Computed values

As measured, As (R-3m) has a = 3.768, c = 10.574 Å (arsenic type) and a density of 5.72 g/cm³ (grey metallic (rhombohedral)).
Task: estimate the PBE result for gray As.
Answer: lattice constant a 3.815 Å, lattice constant c 10.79 Å, density 5.489 g/cm³, mean distance to the nearest neighbour 2.554 Å and mean distance from As to its 3 nearest neighbours 2.554 Å

Q: What does LDA give for a (11-20) slab of MgCdS2 (P3m1) (film thickness 6.1 Å) (remark: doubtful: it includes the strain energy of another functional's geometry)?
A: The surface energy is 0.62 J/m².

Task: estimate the PBEsol result for ZrV3 (Fm-3m).
Answer: density of states within about 0.4 eV of the Fermi level 1.806 states/eV per atom

Q: What does r2SCAN+rVV10 give for a (10-10) slab of Ge3C (P6_3mc) (film thickness 15.6 Å) (remark: doubtful: it includes the strain energy of another functional's geometry)?
A: The surface energy is 0.53 J/m².